rev-vdW-DF2 run on HCHO(ads) → HCO(ads) + H(ads) on RhAl(110) with mixed Al/Rh termination (remark: not checked against measurements) finished: reaction energy at infinite separation of the adsorbed species = -0.23 eV
PBEsol (partly with r²SCAN force constants) + T-matrix and Boltzmann transport run on MgO (Fm-3m), Ni on Mg's site, charge +2, no free-carrier scattering, 1e20 defects/cm³ (remark: the same calculation in r2SCAN missed its lab check on dopants that give free carriers; the defect's scattering is probably a little low) finished: κ_lat at room temperature with the defect modeled as a pure force-constant perturbation = 45.6 W/mK
B2GP-PLYP-D3(BJ)//ωB97X-D3(BJ) run on the gas-phase dissociative ionization e⁻ + FeBr2(CO) → FeBr(CO) + Br⁺ + 2 e⁻ (remark: not checked against measurements) finished: 0 K thermochemical threshold energy = 14.35 eV
scalar-relativistic Hartree-Fock run on an isolated pair of neutral P and Ir atoms, lowest electronic state found, classical scattering by the repulsive part of the potential, by centre-of-mass energy (remark: not checked against measurements) finished: MTCS at 100 eV = 3.97 Å², MTCS at 300 eV = 2.51 Å², MTCS at 1000 eV = 1.34 Å², MTCS at 3000 eV = 0.682 Å²
r2SCAN run on a-InGaZnO4, O atom (bonded to 2 Ga and 1 Zn; 3.53 Å from the defect) at an O vacancy (charge 0; the missing O was bonded to 1 In and 3 Ga; nearest metals Ga at 1.8 Å, Ga at 2.3 Å, Ga at 2.3 Å, In at 2.4 Å and Ga at 3.6 Å) (remark: such values missed their lab check; a learned potential made the glass; it may ionize in a larger cell) finished: electric quadrupole coupling constant C_Q of the O-17 nucleus = 5.46 MHz, asymmetry parameter of the nuclear quadrupole interaction = 0.51
HSE06 on r²SCAN+rVV10 geometries run on M-phase (P21/c) Hf0.5Zr0.5O2 (001) film with 5 layers of metal ions and vacuum on both sides, Hf planes alternating with Zr planes, no capping or adsorbates (remark: this method missed its lab check; the k-mesh can miss a band edge) finished: IP (bulk VBM, higher-vacuum-level side) = 8.43 eV, bulk-referenced ionization potential on the side with the lower vacuum level = 8.38 eV
rev-vdW-DF2//r²SCAN+rVV10 run on (110) surface of silicon with every outermost atom terminated by a single hydrogen atom, etch step (*Si)(*SiH)2SiF + HCl(g) → (*Si)(*SiH)SiClF + *SiH2 (HCl breaking the Si-Si chain bond), 1.25 nm² surface cell (remark: not checked against measurements) finished: initial-state adsorption energy Ead (negative for binding) = -0.22 eV, reaction energy from separated reactants to product = 0.12 eV
r²SCAN+rVV10 run on amorphous Si3N4 slab bearing 4.3 NH2 and 4.3 NH per square nanometer of surface, etch step (*N)2SiF2 + HCl(g) → (*N)SiClF2 + *NH (HCl breaking the Si-N back bond; once the site has reacted with 1 HF), Si site with initial bond lengths Si-F 1.59, 1.61 Å and Si-N 1.73, 1.75 Å, breaking the 1.73 Å bond, 1.16 nm² cell (remark: one patch of a glass that a learned potential made; one site of one small amorphous model; the surface is metastable, as it has a lower form) finished: E_HOMO (slab, before reaction, vs. vacuum) = -4.89 eV, pre-reaction lowest unoccupied energy level of the slab with respect to vacuum = -0.87 eV, change in outward dipole moment per cell from the initial surface to the transition state = -0.33 e Å, Hirshfeld charge of the reacting Si in the TS = 0.53 e
r²SCAN-D4//ωB97X-D3(BJ) run on the gas-phase addition WO2Cl2 + SiH4 → WH(O)(SiH3O)Cl2 (remark: not checked against measurements) finished: ΔH_rxn at 298 K = -47.7 kJ/mol
r²SCAN-D4/SMD//B3LYP-D4 run on reaction in which HF2⁻, accompanied by NH4⁺, splits the Si–N bond of the silicon nitride model fragment Si(OH)3-N(SiH3)2 in an aqueous medium, with 3 extra water molecules treated explicitly, 1 mol L⁻¹ preassembled etchant, via an associative pathway (remark: this method missed its lab check; ωB97M-V's Si-N barriers are far below those from measured etch rates) finished: Gibbs free energy of activation ΔG‡ at 25 °C for the greatest climb from the reactants or any previously reached minimum = 64.7 kJ/mol, log10(k_Eyring/s⁻¹) per bond at 25 °C with 1 mol/L pre-associated etchant = 1.5
scalar-relativistic CCSD(T) run on isolated neutral Be–Cr diatomic system, lowest state found, impact parameter b = 0, vs. Ecm (remark: not checked against measurements) finished: r_min at 1000 eV = 0.2865 Å, r_min at 3000 eV = 0.1685 Å
transition-state theory on optB88-vdW//r²SCAN+rVV10 run on amorphous SiO2 with 4.1 OH per nm², reaction O-H* + HfCp2Me2 → O-Hf(C5H5)2Me* + CH4 (HfCp2Me2 = bis(cyclopentadienyl)dimethylhafnium) at a full inhibitor layer of bis(dimethylamino)dimethylsilane (bound by SiMe2(NMe2)2 + H* → SiC4H12N* + C2H7N; 2.1 per nm²), 1.45 nm² cell, gas at 10 Pa (remark: not checked against measurements; one patch of a glass that a learned potential made; the slab has a lower form; with estimated vibrations) finished: Arrhenius activation energy referenced to the adsorbed state at 250 °C = 1.60 eV, log10 of the rate constant from the adsorbed state in s⁻¹ at 250 °C = -4.0, log10 kr (reverse reaction, kr in s⁻¹) at 250 °C = -6.4, decadic logarithm of the reaction probability per incident molecule at 250 °C = -11.9
r²SCAN on r²SCAN+rVV10 geometries run on hydroxylated anatase TiO2(001) slab with 4.7 terminally bound OH per nm² of surface, C atom (in C4H13N2OTi; bonded to 3 H and N; one of 4 alike) of the adsorbed product of the step O-Ti(NMe2)3* + H2O → O-Ti(NMe2)2(OH)* + HNMe2 (earlier: Ti(NMe2)4 binds at O-H and loses NMe2 as HNMe2), adsorbed at an areal density of 0.78/nm² (remark: the real surface's full reconstruction is left out; the product may have lower forms) finished: C Bader charge (ground state) = 0.45 e, Bader charge on core-ionised C, counting the hole's positive charge = -0.73 e, increase in the adsorbate's Bader electron population with the core hole (an overestimate of the charge transfer) = 0.15, range of initial-state C 1s core-level shifts among like atoms (max − min) = 0.25 eV
r²SCAN+rVV10 run on ZrO2, tetragonal, S.G. P42/nmc, coherent with the (011) plane of the polar phase at 0% biaxial strain, in its own most stable orientation finished: mean Born dynamical charge of Zr = 5.43 e, mean Born dynamical charge of O = -2.72 e
r2SCAN run on sphalerite-type Al0.83Sc0.17N with Lu occupying 16.7% of the cation sublattice, 0 GPa, Al32Sc8Lu8N48 quasirandom supercell, single configuration (remark: not checked against measurements) finished: energy difference from the wurtzite phase, E − E_wurtzite = 105.9 meV per formula unit
r²SCAN (VASP) run on InAs (F-43m), Cd on In's site at the intrinsic stacking fault on (111), charge -1 (remark: not checked against measurements; uncertain by about 0.005 eV from the potential step across the fault) finished: dopant segregation energy at the site closest to the fault plane, taken from the side of the polar fault with the lower dopant energy, negative values meaning segregation is favored = 0.022 eV, dopant segregation energy at the most favorable site near the fault, taken from the side of the polar fault with the lower dopant energy, negative values meaning segregation is favored = 0.003 eV
r²SCAN+rVV10 run on otherwise H-covered Ge(001)-2×1, strained by +1.5% in its plane, reaction Cl* + H* → HCl(g) (recombinative desorption; both atoms leave one Ge atom) with both atoms from the first of two neighbouring top atoms that aren't dimerised (GeH-Cl and GeH-H), 2.64 nm² cell (remark: this method missed its lab check on barriers) finished: forward reaction barrier, Ea,fwd = 1.93 eV, reverse barrier from the adsorbed products = 0.65 eV
r²SCAN+rVV10 run on substrate-free (-201) film of beta-Ga2O3 (C2/m) made up of 6 cationic layers, indexed with a = 12.2 Å, b = 3.0 Å, c = 5.8 Å, (2×1) slab, each surface with 1 adsorbed NH3 per 45 Å² (remark: the same calculation in HSE06 missed its lab check; sensitive to the arrangement of H; the k-mesh can miss a band edge) finished: IP (bulk VBM, higher-vacuum-level side) = 5.41 eV, bulk-referenced ionization potential on the side with the lower vacuum level = 5.37 eV
detailed balance with unit sticking on r²SCAN+rVV10//rev-vdW-DF2 run on Al(CH3)ClI adsorbed on the Al-terminated (110) surface of γ-TiAl (remark: the same calculation in rev-vdW-DF2 missed its lab check on binding energies; some starts fell apart, so it may be short-lived; the slab's lower magnetic state isn't used) finished: log10 of the rate constant for desorption in s⁻¹ at 200 °C = -2.4, log10 of the rate constant for desorption in s⁻¹ at 300 °C = 1.1, log10 of the rate constant for desorption in s⁻¹ at 400 °C = 3.5
scalar-relativistic MP2 run on an isolated pair of neutral Mn and Bi atoms, lowest electronic state found, spin-unrestricted (remark: less sure, as one determinant describes the pair poorly; unlike r2SCAN's) finished: number of unpaired electrons (nα − nβ) at r = 1.3 Å = 0.00
RPBE run on Σ29 (423)[11-2] symmetric tilt grain boundary in rock-salt TiN (remark: not checked against measurements) finished: EGB = 2.130 J m-2
r²SCAN+rVV10 run on Cl-adsorbed Pd(110) (θ = 18.7 Cl/nm², initially adsorbate-free surface), 0.86 nm² surface cell (remark: a rebuilt layer, which a real surface needn't reach; its electronic state is in doubt; r2SCAN+rVV10's magnetism here may be an artefact) finished: mean atoms-in-molecules (AIM) charge on added Cl attached to 3 Pd and sitting more than 0.6 Å below the highest of them = -0.39 e, average Cl-Pd bond length for added Cl bonded to 3 Pd (at least one of them more than 0.6 Å above the Cl) = 2.409 Å
rev-vdW-DF2//r²SCAN+rVV10 run on clean W(110), reaction MoOCl4 → MoOCl3* + Cl*, 1.13 nm² supercell (remark: not checked against measurements) finished: reaction energy from the separated reactants to the adsorbed products, with the surface annealed = -6.63 eV
LAK run on Zr2Cu (I4/mmm), DFT-r2SCAN optimised crystal structure (remark: the lattice has imaginary phonons at 295 K in one or more functionals) finished: ⟨vF⟩ = 4.78 ×10⁵ m/s